Crystal & Symmetry & Theory & Remark & Formation enthalpy [eV/atom] \\
\hline
MgPd2Cu & Fm-3m & LDA & - & -0.49 \\
Ti₃InAl₂ & No. 123 & LDA & - & -0.37 \\
Re₂MoS₄Se₂ & No. 187 & optB86b-vdW & doubtful: it includes the strain energy of another functional's geometry & -0.48 \\
krypton dichloride & No. 136 & rVV10 & - & -0.08 \\
CrPb₂ & No. 139 & r2SCAN & not the ground state & 0.25 \\
PtNi₂Pb & No. 119 & HSE06 & - & 0.01 \\
Zn₂TiGeO₆ & No. 146 & HSE06 & - & -2.04 \\
Ba₄MgSe₅ & No. 166 & r2SCAN & - & -2.13 \\
Hg3Se2Te & Pmm2 & PET-OMat-S (machine-learned potential) & - & -0.18 \\
Sn₅STe₄ & No. 166 & r2SCAN+rVV10 & doubtful: it includes the strain energy of another functional's geometry & -0.31 \\
Ti3Rh2NiGaAl2 & Amm2 & PBEsol & - & -0.73 \\
RbScGeBr6 & P312 & vdW-DF-cx & - & -1.74 \\
Ti2Ru3PtAl2 & P4/mmm & PET-OMAD-S (machine-learned potential) & - & -0.85 \\
Au2InBS4 & I-4 & PET-OMat-S (machine-learned potential) & - & -0.20 \\
TaTi₂C & No. 194 & r2SCAN & - & -0.50 \\
TaTi₃C₂N₂ & No. 156 & PET-OMAD-S (machine-learned potential) & - & -1.02 \\
LaNi4Ag & F-43m & PBEsol & doubtful & -0.19 \\
Ta₂ZrV₂N₅ & No. 156 & TM & - & -1.23 \\
Ta₂CSi & No. 26 & LDA & - & -0.20 \\
ZnSb2Se & R3m & rVV10 & - & -0.23 \\
GaSc₂Au & No. 225 & PBEsol & - & -0.73 \\
Sc₅AlN₆ & No. 10 & HSE06 & - & -1.91 \\
TiIrRhCu & No. 47 & r2SCAN & - & -0.58 \\
Ca2La4In2SO & I4/mmm & r2SCAN+D3(BJ)-ATM & - & -1.37 \\